Computed values

We ran r²SCAN+rVV10 on the (010) surface of orthorhombic NiGe (film 3.4 angstroms in thickness) and found that its work function is 4.99 eV.